DFT results

[r2SCAN] W2RuSi3 in P1: enthalpy of formation = -0.30 eV per atom
[r2SCAN] BaLa3As3S in P3m1: calculated electronic band gap = 0.00 eV
[r2SCAN] Sc12Co7B16 in P6/mmm (remark: the magnetic order is undecided): net spin moment = 0.28 μB per atom
[r²SCAN+rVV10] In2WN2 in Pmm2: cell volume per atom = 15.2 A^3/atom
[r²SCAN+rVV10] AgCuPO4 in P-1: calculated minimum direct band gap = 1.08 eV
[r2SCAN] ScMnNi4 in F-43m: shear modulus G = 77 GPa, elastic modulus (E) = 199 GPa
[HSE06+D3] BiCuNi2O6 in Cmmm: cell volume per atom = 10.6 A^3/atom
[r2SCAN] La3Co2C3 in P21/c: maximum local magnetic moment = 0.72 μ_B, magnetization = 0.00 T, magnitude of the spin polarisation P at the Fermi energy = 0.00 %, magnetic energy difference ΔE = E_other − EFM (lowest-energy other order) = -13 meV per magnetic atom
[r2SCAN] Co2Ni3In in P21/m (remark: the magnetic order is undecided): net spin moment = 0.85 μB per atom
[r2SCAN] Na4PbTi3(CN2)8 in R-3m: density = 3.25 g cm⁻³, energy relative to the most stable decomposition products = 95 meV per atom, E_coh per atom = 5.42 eV per atom, Fermi-level density of states = 0.17 per eV per atom
[r²SCAN+U] CoTa2O6 (cobalt(II) tantalate) in Pbcn: shear modulus G = 77 GPa, elastic modulus (E) = 200 GPa
[r²SCAN+rVV10] V3AlBi in R3m: density = 7.01 g cm⁻³, energy relative to the most stable decomposition products = 36 meV per atom, E_coh per atom = 4.40 eV per atom, Fermi-level density of states = 0.13 per eV per atom